Calculated properties

Cd6S5Se (Cm), In substituting for Cd (site 1 of 6), 1 in 18; PET-MAD-S 1.6+D3(BJ) (machine-learned potential); substitution energy 0.11 eV
SnCu$_{2}$Mg (P6$_{3}$/mmc), lead dopant on a tin site (Pb$_{Sn}$), 1-in-6 replacement; PBEsol (remark: doubtful: it includes the strain energy of another functional's geometry); substitution energy 0.75 eV
InAlPAs (Pmm2), Hg substituting for Al, 1 in 8; r2SCAN (remark: doubtful); substitution energy 2.30 eV
HgK$_{4}$P$_{2}$ (R$\bar{3}$m), barium dopant on a potassium site (Ba$_{K}$) (10-fold site), 1-in-16 replacement; PBEsol (remark: doubtful); substitution energy -0.43 eV
Al$_{2}$NP (R$\bar{3}$m), carbon dopant on a nitrogen site (C$_{N}$), 1-in-7 replacement; PBE+D3; substitution energy 0.88 eV
Sn$_{2}$Sr$_{3}$O$_{7}$ (Cmcm), niobium dopant on a tin site (Nb$_{Sn}$), 1-in-4 replacement; BLYP (remark: doubtful); substitution energy -4.30 eV
GaAlN2 (P3m1), Se substituting for N (site 3 of 6), 1 in 24; RPBE (remark: doubtful: it includes the strain energy of another functional's geometry); substitution energy 4.01 eV
Cd2SSe (P-4m2), P substituting for Se, 1 in 8; LDA (remark: doubtful: it includes the strain energy of another functional's geometry); substitution energy 2.07 eV
alpha-PtTi, silver dopant on a platinum site (Ag$_{Pt}$), 1-in-16 replacement; MACE-MPA-0 (machine-learned potential); substitution energy 2.10 eV
Al$_{3}$P$_{2}$As (P3m1), gallium dopant on an aluminum site (Ga$_{Al}$) (next to 4 P), 1-in-12 replacement; SevenNet-l3i5 (machine-learned potential); substitution energy 0.44 eV
BAl$_{3}$As$_{4}$ (Amm2), germanium dopant on a boron site (Ge$_{B}$), 1-in-4 replacement; PBEsol; substitution energy -1.03 eV
In$_{6}$As$_{5}$Sb (Pm), selenium dopant on an arsenic site (Se$_{As}$) (site 4 of 5), 1-in-10 replacement; r2SCAN (remark: doubtful); substitution energy -0.02 eV